With r2SCAN meta-GGA, we obtain for the recoil ejection of N from the surface of OH/H2O (3:1) on AlN(0001), one ligand per top Al atom (N knocked outward at 0° to the surface normal, starting 2.87 Å below the highest atom, 4 N-Al bonds to the substrate, 1.00 nm² supercell at 0 K) a mean d_N-Al to the surface prior to the kick of 1.90 Å, a net atomic charge from Bader analysis of the N atom about to be kicked of -2.39 e and an average net atomic charge (Bader) per Al atom bonded to it before the recoil is applied of 2.41 e.